DFT results

AM05 run on MoW [P2₁/m], (001)-oriented surface, 5.2 Å thick layer finished: density of states within about 0.2 eV of the Fermi level = 1.055 states/eV per atom
PBE0@PBE run on monoclinic gallium sesquisulfide, (010)-oriented surface, 6.3 Å thick layer finished: electron affinity = 3.69 eV
GGA-PBEsol run on MgB2TiO6 [R-3] finished: lattice constant a = 4.657 Å, lattice constant c = 14.52 Å
GGA-PBE run on Ge3C [P63mc], (11-20) surface, 5.5 Å film finished: mean distance to the nearest neighbour = 2.109 Å, distance between the film's outermost nuclei = 4.820 Å, shortest distance between two atoms = 1.922 Å
GGA-PBEsol run on M'-YTaO4 [P2/c], (010) surface, 16.3 Å film finished: surface energy = 0.75 J/m²
GGA-PBEsol run on NiCoFe [I4mm], (100)-oriented surface, 4.9 Å thick layer finished: mean distance to the nearest neighbour = 2.346 Å, distance between the film's outermost nuclei = 3.530 Å, shortest distance between two atoms = 2.262 Å
GGA-PBEsol run on WNbCN [Pmm2], Zr substitutional on W, -4.5% biaxial strain in the (010) plane (indexed on the ordered cell), 1 in 8 finished: lattice constant a = 2.711 Å, lattice constant b = 3.050 Å, lattice constant c = 4.848 Å, mean distance from the doped site to its 6 nearest neighbours = 2.214 Å, change in volume per atom = 1.077 %
PET-MAD-S 1.6 (machine-learned potential) run on AlGa [Aem2] finished: volume = 19.4 Å³ per atom
GGA-PBE run on Cd₂SnTe₃ [I4/mmm], (100)-oriented surface, 4.4 Å thick layer finished: ionization potential = 5.06 eV
GGA-PBE run on Hf₄SeS₃Te₄, 2D form finished: calculated band gap = 0.00 eV
PBE+D3(BJ) run on Mg₄CaSr [P6₃mc] finished: calculated band gap = 0.00 eV
PBE0@PBE run on aluminum nitride, (10-10)-oriented film, thickness ≈ 14 Å, In substituted for the outermost Al finished: calculated smallest direct gap = 2.429 eV
r²SCAN run on magnesium silicon nitride [R-3m], (11-20)-oriented surface, 8.5 Å thick layer finished: mean distance to the nearest neighbour = 1.839 Å, distance between the film's outermost nuclei = 8.158 Å, shortest distance between two atoms = 1.721 Å
r²SCAN+D3(BJ) run on In₂PAs [P3m1], (11-20)-oriented surface, 8.4 Å thick layer finished: ionization potential = 5.47 eV
GGA-PBE run on PbGe [F-43m], (110) surface, 4.6 Å film finished: mean distance to the nearest neighbour = 2.764 Å, distance between the film's outermost nuclei = 2.939 Å, shortest distance between two atoms = 2.764 Å
r²SCAN+rVV10 run on Zn₂MgTe₃ [P3m1], (11-20)-oriented surface, 6.7 Å thick layer finished: surface energy = 0.45 J/m²